First-principles data

an O vacancy near the interface of Al2O3 on GaN(0001), 3.1 Å into the amorphous Al2O3 from interface 1, the Ga face, (0001), of GaN against Al2O3, at a site bonded to 3 Al / TASK (remark: one site in one model; a metastable level in HSE06; the same calculation in HSE06 missed its lab check) / E(+1/0) − EV, with EV of GaN: 2.20 eV
an O vacancy near the interface of SiO2 on GaN(1-100), 4.3 Å into the amorphous SiO2 from interface 2, at a site bonded to 2 Si / DFT-HSE06 (remark: one site in one model; not converged with the cell's size; this method missed its lab check) / E(+2/0) − EV, with EV of GaN: 2.31 eV / (+2/0) charge transition level below the CBM of GaN: 0.90 eV / trap energy ET − EV for the +2/0 transition, with respect to the a-SiO₂ valence band: 3.44 eV / conduction band minimum of amorphous SiO₂ minus the (+2/0) charge transition level: 4.03 eV